{"formula": "Pd1 Pt3 V2", "sg": "Cmmm", "xc": "r2SCAN meta-GGA", "calculated E_gap [eV]": 0.00}
{"formula": "Ir2 Rh3", "sg": "P2_1/m", "case": "(010) surface, 3.8 Å film", "xc": "HISS+SOC", "calculated E_gap [eV]": 0.00}